Calculated properties

## M'-yttrium tantalate, neutral lithium interstitial (Liᵢ), 24-atom supercell, referenced to the pure elements
RPBE results
remark: doubtful: it includes the strain energy of another functional's geometry
defect formation enthalpy ΔHf: 1.6 eV

## Al₄SbAs₃ in P4̄3m, neutral aluminum-on-arsenic antisite (AlAs), 32-atom supercell, referenced to the pure elements
r2SCAN results
remark: doubtful: it includes the strain energy of another functional's geometry
defect formation enthalpy ΔHf: 3.5 eV

## iridium oxide in P4₂/mnm, neutral vacant iridium site (VIr), oxygen-rich, 24 atoms/cell
MACE-MPA-0 (machine-learned potential) results
defect formation enthalpy ΔHf: 0.0 eV

## hafnium titanium nitride HfTi₄N₅ in R3̄m, neutral vacant nitrogen site (VN) (site 1 of 3), 40-atom supercell, referenced to the pure elements
r2SCAN results
remark: doubtful
defect formation enthalpy ΔHf: 3.2 eV

## WC-type NbN in P-6m2, neutral N vacancy, 36-atom cell, N-rich
r2SCAN results
defect formation enthalpy ΔHf: 4.8 eV

## BiSb3Se4Te2, neutral Sb vacancy (site 1 of 3) in a sheet, 20-atom cell, from the pure elements
LDA results
remark: doubtful: it includes the strain energy of another functional's geometry
defect formation enthalpy ΔHf: 2.7 eV

## intermetallic LiCdPtSn in F4̄3m, neutral vacant platinum site (VPt), 32-atom supercell, referenced to the pure elements
LDA results
remark: doubtful: it includes the strain energy of another functional's geometry
defect formation enthalpy ΔHf: 2.0 eV

## TaWS₂Se₂ in P3m1, neutral vacant tungsten site (VW), 24-atom supercell, referenced to the pure elements
PBE+D3(BJ) results
defect formation enthalpy ΔHf: 5.2 eV

## Sn₂Si₃C₄Ge in Cm, neutral carbon-on-silicon antisite (CSi) (next to 4 C), 30-atom supercell, referenced to the pure elements
PET-MAD-S 1.6 (machine-learned potential) results
defect formation enthalpy ΔHf: 5.2 eV

## hafnium tin selenide HfSnSe₄ in P3̄m1, neutral vacant hafnium site (VHf), 24-atom supercell, referenced to the pure elements
PBE results
remark: doubtful: it includes the strain energy of another functional's geometry
defect formation enthalpy ΔHf: 6.7 eV

## titanium niobium oxide TiNbO₄ in P4̄2₁m, neutral vacant titanium site (VTi), 24-atom supercell, referenced to the pure elements
MACE-MPA-0 (machine-learned potential) results
defect formation enthalpy ΔHf: 3.7 eV

## zirconium vanadium silicide ZrVSi in P4/nmm, neutral vacant silicon site (Va(Si)), 24-atom supercell, referenced to the pure elements
PET-MAD-S 1.6 (machine-learned potential) results
defect formation enthalpy ΔHf: 3.8 eV

## SnBiSbSe4 in R3m, neutral Se-on-Sb antisite, 28-atom cell, from the pure elements
PET-MAD-S 1.6 (machine-learned potential) results
remark: doubtful: it includes the strain energy of another functional's geometry
defect formation enthalpy ΔHf: 1.2 eV

## GeSi₂ in P3m1, neutral vacant germanium site (VGe) (site 3 of 4), germanium-rich, 48 atoms/cell
vdW-DF-C09 results
remark: doubtful: it includes the strain energy of another functional's geometry
defect formation enthalpy ΔHf: 2.4 eV

## zirconium titanium nitride ZrTiN₂ in P4/mmm, neutral oxygen interstitial (Oᵢ), 32-atom supercell, referenced to the pure elements
LDA results
remark: doubtful: it includes the strain energy of another functional's geometry
defect formation enthalpy ΔHf: -1.4 eV

## indium gallium selenide InGaSe₂, neutral vacant selenium site (VSe) (next to 1 Ga and 2 In) in a sheet, 48-atom supercell, referenced to the pure elements
MACE-MPA-0 (machine-learned potential) results
defect formation enthalpy ΔHf: 1.9 eV

## intermetallic Co₃NiFe₄ in Im3̄m, neutral iron-on-nickel antisite (FeNi), 32-atom supercell, referenced to the pure elements
PBE results
defect formation enthalpy ΔHf: -0.4 eV

## MoAlB MAB phase in Cmcm, neutral vacant aluminum site (VAl), 30-atom supercell, referenced to the pure elements
PBEsol results
defect formation enthalpy ΔHf: 1.4 eV

## nickel thallium sulfide Ni₂TlS₂ in I4/mmm, neutral boron interstitial (Bᵢ), 25-atom supercell, referenced to the pure elements
PBEsol results
defect formation enthalpy ΔHf: 0.8 eV

## indium gallium phosphide In₂GaP₃ in P3m1, neutral vacant gallium site (VGa), 24-atom supercell, referenced to the pure elements
PBEsol+D3(BJ) results
remark: doubtful: it includes the strain energy of another functional's geometry
defect formation enthalpy ΔHf: 4.3 eV

## tin platinum sulfide SnPt₂S₆ in P3̄m1, neutral platinum self-interstitial (Ptᵢ), 36-atom supercell, referenced to the pure elements
optB86b-vdW results
remark: doubtful: it includes the strain energy of another functional's geometry
defect formation enthalpy ΔHf: 1.4 eV

## intermetallic Au₅CoSn₆ in P3̄m1, neutral cobalt self-interstitial (Coᵢ), 36-atom supercell, referenced to the pure elements
r2SCAN results
defect formation enthalpy ΔHf: 0.5 eV

## Cd₂SeTe in P3m1, neutral selenium-on-cadmium antisite (SeCd) (next to 1 Se and 3 Te), 36-atom supercell, referenced to the pure elements
PET-OMAD-S (machine-learned potential) results
defect formation enthalpy ΔHf: 2.2 eV

## SnGe₃Si₂N₈ in Pm, neutral tin-on-silicon antisite (SnSi) (site 2 of 2), 28-atom supercell, referenced to the pure elements
PBE results
defect formation enthalpy ΔHf: 4.2 eV

## w-boron nitride, neutral vacant nitrogen site (VN), nitrogen-rich, 36 atoms/cell
r²SCAN+rVV10 results
remark: doubtful: it includes the strain energy of another functional's geometry
defect formation enthalpy ΔHf: 8.3 eV

## WSSe in P6̄m2, neutral vacant selenium site (VSe), 24-atom supercell, referenced to the pure elements
rev-vdW-DF2 results
defect formation enthalpy ΔHf: 2.7 eV

## cubic trivanadium silicide, neutral silicon-on-vanadium antisite (Si(V)), silicon-rich, 32 atoms/cell
PBE results
remark: doubtful: it includes the strain energy of another functional's geometry
defect formation enthalpy ΔHf: -0.6 eV

## Ca2AsCl in P3m1, neutral Cl-on-As antisite, under +1.5% of biaxial strain in the (0001) plane (on the ordered crystal's own axes), 36-atom cell, from the pure elements
PBEsol results
remark: doubtful
defect formation enthalpy ΔHf: 0.1 eV

## CdSiP2 in P3m1, neutral Cu interstitial, 36-atom cell, from the pure elements
LDA results
defect formation enthalpy ΔHf: 0.0 eV

## Tl₃Br₂I in P6̄m2, neutral oxygen interstitial (Oᵢ), 24-atom supercell, referenced to the pure elements
MACE-MPA-0 (machine-learned potential) results
defect formation enthalpy ΔHf: 0.2 eV

## TiSn₂S₃Se₃ in P3m1, neutral vacant selenium site (VSe) (site 1 of 3), 36-atom supercell, referenced to the pure elements
r²SCAN+rVV10 results
remark: doubtful: it includes the strain energy of another functional's geometry
defect formation enthalpy ΔHf: 1.6 eV

## orthorhombic silicon diselenide in Ibam, neutral vacant silicon site (VSi), in-plane strain: +1.5% biaxial, plane: (100), cell size: 36 atoms, μ_Se at the Se-rich limit
rev-vdW-DF2 results
defect formation enthalpy ΔHf: 2.3 eV